Simulation summary

ordered Mg₀.₂₅Cd₀.₇₅O (P-43m), uniaxial [110] strain of +0.75% / HSE12 / volume 15.0 Å^3/atom
AuKC₂ (P4/mmm) / GGA-PBEsol / formation energy 0.25 eV atom⁻¹
KH₂I (Pmmn) / r2SCAN+D3(BJ) (remark: doubtful) / electron effective mass 0.45 m₀
Au₃RhV₄ (I4/mmm) / GGA-PBEsol / elastic stiffness constant C33 333.2 GPa / elastic stiffness constant C44 139.5 GPa / Poisson's ratio νH in the Hill approximation 0.291 / longitudinal acoustic velocity (polycrystalline average) 5.298 km s⁻¹ / isotropic aggregate VS 2.876 km s⁻¹ / Debye characteristic temperature from elastic data 393.0 K
Al₂GaIn₅O₁₂ (P1) / r²SCAN / volume 11.5 Å^3/atom
Pb4HgSe2Te3 (R3m) / r2SCAN+rVV10 / formation energy -0.45 eV atom⁻¹
Sn₄NiCo₂ (R-3m), in the unit cell of Co₂AgSn₄ / r²SCAN (remark: without LO-TO splitting) / highest optical phonon frequency at Γ 183 cm-1
1T-TiSe2 (P-3m1), +3.6% uniaxial strain along [11-20] / LDA / density of states within about 0.2 eV of the Fermi energy 0.335 states/eV per atom / average Fermi velocity 4.049 10⁵ m/s / strain energy per atom 7.884 meV/atom / uniaxial stress (tension positive) 3.882 GPa
ZrHf₂N₄ (C2/m) / GGA-PBEsol / formation energy -1.71 eV atom⁻¹
Zn₃CdS₃Se (P3m1) / GGA-PBEsol / harmonic average of the effective mass of holes over crystal directions 0.332 m₀ / polycrystalline shear modulus in the Voigt-Reuss-Hill approximation 27.19 GPa / VRH Young's modulus 72.13 GPa / elastic stiffness constant C11 105.7 GPa / elastic stiffness constant C12 52.63 GPa
Co₂NiGeSi₂ (P4mm) / LDA / density of states within about 0.2 eV of the Fermi energy 0.654 states/eV per atom / largest single-site spin moment (m_max) 0.000 μB / spin polarization P close to the Fermi level -14.11 %
rutile tin(IV) oxide (P4₂/mnm), biaxially strained by +2% in the (100) plane / optB88-vdW / strain energy per atom 7.417 meV/atom / mean biaxial stress (tension positive) 4.833 GPa
Sc3AlO (Cmmm) / MACE-MPA-0 (machine-learned potential) / wavenumber of the lowest-lying optical phonon at the Brillouin zone centre (negative if imaginary) 91.02 cm-1
Al₂CuPtAg₂ (C2), in the unit cell of Ir₂PtCuAl₂ / r2SCAN+rVV10 / density of states within about 0.2 eV of the Fermi energy 0.239 states/eV per atom
Ca2LaRuO6 (P-1) / MS-B86bl (remark: not the ground state) / formation energy -2.27 eV atom⁻¹
Cu₈PtNi (P4/m), biaxially strained by +0.8% in the (001) plane / HSE / volume 12.2 Å^3/atom
InGaTe2 (P4/mmm) / r²SCAN / ρ(300 K) 30.0 μΩ cm
ReV (Pm-3m) / mBEEF / density of states within about 0.2 eV of the Fermi energy 0.455 states/eV per atom / average Fermi velocity 5.216 10⁵ m/s
YZr3N4 (Pm-3m) / MACE-MPA-0 (machine-learned potential) / volume 12.7 Å^3/atom
SnAgSc (P-6m2) / GGA-PBEsol / formation energy -0.49 eV atom⁻¹
VHf₂ (P4/nmm) / optB88-vdW / density of states within about 0.4 eV of the Fermi energy 1.258 states/eV per atom
Ru₃Si₂ (P-3m1) / PET-OMAD-S (machine-learned potential) / volume 13.7 Å^3/atom
CdZn5Se6 (P3m1) / LDA / volume 22.7 Å^3/atom
L10 PtV / WC / density of states within about 0.2 eV of the Fermi energy 0.705 states/eV per atom / average Fermi velocity 4.514 10⁵ m/s / free-carrier plasma energy averaged over all directions 5.632 eV / ab-plane unscreened plasma frequency 5.758 eV / c-axis Drude plasma frequency 5.370 eV / orientationally averaged ρλ figure of merit 8.460 10⁻¹⁶ Ω m²
Heusler MnCo₂Sb (Fm-3m) / GGA-PBEsol (remark: without LO-TO splitting) / highest optical phonon frequency at Γ 240 cm-1
PdRuTi₄ (P4/mmm), biaxially strained by -2% in the (001) plane / r²SCAN / ε⊥ (normal to the (001) plane) 2.361 %
BeNa₂GeSe₃S (P1), biaxially strained by -1.5% in the (001) plane / GGA-PBEsol / strain energy per atom 2.385 meV/atom / mean biaxial stress (tension positive) -1.123 GPa
BiAuSr (P-6m2) / LDA / density of states within about 0.2 eV of the Fermi energy 0.296 states/eV per atom / average Fermi velocity 3.910 10⁵ m/s
NaCl-type cadmium monosulfide, biaxially strained by +2% in the (111) plane / rSCAN / theoretical minimum direct energy gap 1.756 eV; vs observed: unstrained CdS (P63mc): band gap = 2.4 eV (295 K)
GaAl₃NbZr (R3m) / SCAN+rVV10 / volume 16.2 Å^3/atom
Au₄Ca₂Ba₂As₃P (Cm), pressurized to 1 GPa / PET-MAD-S 1.6 (machine-learned potential) / volume 24.0 Å^3/atom
CoRhRu₂ (P2/m) / SevenNet-l3i5 (machine-learned potential) (remark: without LO-TO splitting) / highest optical phonon frequency at Γ 250 cm-1